Computed values

When orthorhombic CdHgBeTe3 [Imm2, orthorhombic] is calculated with r²SCAN, the formation energy is -0.35 eV/atom.
We ran r²SCAN-L on hexagonal TiZrSi [P-62m, hexagonal] and found that its formation energy is -0.78 eV/atom.
When AcRhH6 [R-3m] is calculated with r²SCAN+D3(BJ)-ATM+SOC, the formation energy is -0.58 eV/atom.
We ran PET-OMAD-S (machine-learned potential) on MgGePN [I212121] and found that its formation energy is -0.31 eV/atom.